First-principles data

Boltzmann equation in r2SCAN gives Be2B2O5 (space group Cm) (temperature: 300) an average lattice thermal conductivity at 300 K (r2SCAN) of 106.0 W/m·K, a smallest principal value of the lattice thermal conductivity tensor at 300 K from the Boltzmann transport equation with r²SCAN of 61.19 W/m·K, a r2SCAN Boltzmann-transport lattice thermal conductivity anisotropy (highest/lowest direction) at 300 K of 2.91, a mean relative spectral width of the phonon modes at 300 K from Boltzmann transport theory at the r²SCAN level of 0.30 % and a relative coherence contribution to the lattice thermal conductivity at 300 K (BTE, r2SCAN) of 0.00 %.

r2SCAN+rVV10 gives zinc blende SnGe a total magnetic moment per atom of 0.00 μ_B/atom.

r2SCAN meta-GGA predicts that SrZr2N3 (space group P-3m1) has a shear modulus of 134 GPa and an elastic modulus of 326 GPa.

r2SCAN meta-GGA gives Be3MnS4 (space group I-42m) a ΔHf of -1.14 eV/atom.

r2SCAN, with HSE06's ε∞ predicts that Na6Cu3ZrTi2O12 (space group C2/m) has a static dielectric constant of 36.2.

r2SCAN+rVV10 predicts that FeTaTe3 (space group P21/m) has a total magnetic moment per atom of 0.00 μ_B/atom.

r2SCAN meta-GGA predicts that a (130)-oriented surface of Ti6SiC4 (space group Cmcm) has an E_surf of 1.95 J m⁻².

r2SCAN, of the electrons alone, at long wavelengths gives SmY2Ta3O12 (space group C2/c) an optical anisotropy Δn of 0.115.

HSE06 hybrid DFT gives AgGeSbO5 (space group Pna21) a calculated Eg (direct) of 2.84 eV.

r2SCAN meta-GGA predicts that GeNbOBr5 (space group Cm) has a cell volume per atom of 31.2 Å³ per atom.

r2SCAN meta-GGA gives CsLiCu2Se3 (space group P42/mmc) a total magnetic moment per atom of 0.00 μ_B/atom.

r2SCAN+rVV10 gives Sr4Au2BiSb (space group P4/mmm) a calculated band gap of 0.65 eV.

r2SCAN+rVV10 predicts that Fe2Se3S (space group Pm) has an incompressibility of 136 GPa.

r2SCAN+U gives La3Ni2O7 (space group Cmcm) a ΔHf of -2.81 eV/atom.

HSE06 hybrid DFT gives Sr2Mn2OSe2F2 (space group I4/mmm) a calculated band gap of 2.69 eV.

r2SCAN+rVV10 predicts that Cd6InSb4I3 (space group R3) has an incompressibility of 31 GPa.

the Bethe-Salpeter equation (on r2SCAN's bands) predicts that H2Se4O9 (space group P-1) has a BSE-calculated electron–hole binding energy of the lowest-lying spin-singlet exciton of 1.381 eV, a splitting between the lowest singlet and the lowest bright exciton of 13 meV, an energy difference ΔE between the first non-dark singlet state and the lowest singlet state of 13 meV, a total oscillator strength f_tot of the first bright exciton of 1.46 per nm³, an oscillator strength of the first bright exciton along its strongest polarization direction of 4.4 per nm³ and a ΔEST of 649.7 meV.

r2SCAN+rVV10, from the Fermi surface gives Cd3In4Al (space group I4/mmm) an average Drude plasma frequency of 9.39 eV.

r2SCAN+U gives TiW18O38 (space group C2/m) a total magnetic moment per atom of 0.00 μ_B/atom.

Boltzmann equation in PET-MAD, on a structure that the potential relaxed and DFT didn't gives BaSr3OTe3 (space group P4/nmm) (temperature: 300) a coherence fraction κC/κL at 300 K (MLIP, BTE) of 7.85 %, a 4ph share of the total scattering rate of heat-carrying phonons at 300 K (phonon BTE with an ML potential) of 14.0 %, a phonon MFP at 50% of cumulative κL at 300 K from the Boltzmann transport equation with an MLIP of 10.8 nm, a κph(300 K) along a from Boltzmann transport with a machine-learned force field of 3.57 W/m·K, a lattice contribution to the thermal conductivity along b at 300 K (Boltzmann transport, ML interatomic potential) of 3.57 W/m·K and a c-axis phonon thermal conductivity κph at T = 300 K (Boltzmann transport equation, MLFF) of 0.83 W/m·K.

r2SCAN meta-GGA predicts that Ag2AuGe2Si3P6 (space group Cm) has a calculated density of 4.86 g cm⁻³, a formation energy ΔEcp relative to the most competing phases of 130 meV/atom, an E_coh of 3.69 eV/atom and a DOS at the Fermi level of 0.20 per eV per atom.

r2SCAN, for the best-conducting or the mean polarisation gives Cu5S2Cl3 (space group Cm) a lowest plasmon resonance energy (max-conductivity or avg. polarization) of 1.78 eV.

r2SCANh gives Li2CaSnGeTe4 (space group Cm) a static dielectric constant of 56.1.

r2SCAN+rVV10 predicts that a (310)-oriented surface of In3AsTe3 (space group Cm) has an E_surf of 0.53 J m⁻².